SiO2(101) (α-cristobalite) terminated by 2.4 OH and 2.4 trimethylsilyloxy groups per nm², band of the rock of CH3 bonded to Si (mixed with the antisymmetric Si-C stretch of CH3 bonded to Si; motion of the slab's own bonds; the 2nd highest in wavenumber of 3 such; 5 modes per cell) at the reacting site after the step O-H* + HfCl4 → O-HfCl3* + HCl, 1.6 nm² supercell by rev-vdW-DF2 (remark: such values missed their lab check in r2SCAN+rVV10; one of several forms of this termination; the product may have lower forms; less sure, as it couples to atoms that were held) -> intensity-weighted mean harmonic frequency 780 1/cm